DFT results

Crystal, Case, Method, Remark, out-of-plane strain ε33 at the film's midplane (reference: bulk at the same in-plane lattice) [%]
slab of hexagonal wurtzite ZnO(0001) in contact on both sides with the (0001) surface of short-circuited titanium electrodes, "8 cation layers, hcp Ti electrodes strained to the film's in-plane lattice, single domain", r2SCAN+rVV10, not checked against measurements; an electrode reconstructed; an interface reacted, 0.2